{"formula": "Mg₄Sb₂O₉", "sg": "P3̄c1", "case": "Mgᵢ", "xc": "r2SCAN with HSE06 band edges", "remark": "further charges may be stable", "number of unpaired electrons in the +2 charge state": 0.00, "number of unpaired electrons in the +1 charge state": 1}
{"formula": "4H-SiC", "sg": "P6₃mc", "case": "nearest-neighbor Cl_C–Oᵢ pair", "xc": "HSE06", "μ_spin(q = +3) [μB]": 0, "μ_spin(q = +1) [μB]": 0, "μ_spin(q = 0) [μB]": 1, "μ_spin(q = -1) [μB]": 0}
{"formula": "BiSiTe₃", "sg": "P3̄1m", "case": "excess electron self-trapped as a small polaron", "xc": "r2SCAN+rVV10", "remark": "no self-trapped carrier was found", "polaron self-trapping energy [eV]": 0.00}
{"formula": "Zr₀.₄₈₆Ce₀.₅₁₄O₂", "sg": "Fm3̄m", "case": "substitutionally disordered alloy", "xc": "HSE06", "theoretical electronic band gap [eV]": 3.43}
{"formula": "AlGeTe₃", "sg": "P3̄1m", "case": "(101̄1) slab, outermost layer Te, subsurface Al", "xc": "r2SCAN+rVV10", "outward relaxation of surface Te atoms relative to the slab center [Å]": -0.06}
{"formula": "NaCaSiO₃(OH)", "sg": "P2₁", "case": "N_O, on the 2a site, fractional coordinates 0.29, 0.69, 0.29", "xc": "r2SCAN with HSE06 band edges", "free-to-bound emission linewidth at 300 K (electron capture in charge state 0) [eV]": 0.97}
{"formula": "Ti₆Co₇Al₁₆", "sg": "Fm3̄m", "case": "(111) slab, outermost layer 3 Ti, subsurface 3 Al and, on the other side, outermost layer 3 Al, subsurface Al", "xc": "r²SCAN", "mean E_surf [J/m2]": 1.99, "azimuthally averaged mean surface stress (tensile > 0) [N/m]": 1.7}
{"formula": "Zr₂Se₀.₇₅S₀.₂₅", "sg": "Pnnm", "case": "substitutionally disordered alloy", "xc": "r²SCAN", "heat of formation [eV per atom]": -1.10}